## CrCoNi$_2$ (P4/mmm), on the lattice of CrCoPt2
DFT-r2SCAN results
magnetization M: 1.68 μB/atom

## MgCrCl$_6$ (R-3)
PBEsol+U results
magnetization M: 0.25 μB/atom

## ErLuV2O8 (I-4)
DFT-r2SCAN results
magnetization M: 0.25 μB/atom

## CrRh$_2$Sn (I4/mmm), +2% uniaxial strain along [110], other dimensions held
HSE03 results
magnetization M: 0.00 μB/atom

## FrCoF6 (R-3)
DFT-PBEsol results
magnetization M: 0.25 μB/atom

## VHfS3Se (P3m1)
DFT (LDA) results
magnetization M: 0.14 μB/atom

## MnFe$_2$Co$_3$ (P2/m)
rVV10+SOC results
magnetization M: 0.74 μB/atom

## MgMnCu4Si2S8 (Pm)
DFT-r2SCAN results
magnetization M: 0.31 μB/atom

## zinc blende MnTe
SCAN results
magnetization M: 2.50 μB/atom

## TaCrSiC$_3$ (P3m1)
DFT (LDA) results
magnetization M: 0.28 μB/atom

## Ni$_3$In (P6$_3$/mmc)
PBEsol+SOC results
magnetization M: 0.12 μB/atom

## Y$_3$CoNi$_2$ (P4/mmm)
BEEF-vdW results
magnetization M: 0.08 μB/atom